Simulation summary

Within WC, Sc<sub>2</sub>RuIn (P4/mmm, no. 123) is found to have a density of states within about 0.2 eV of the Fermi level of 0.358 states/eV per atom.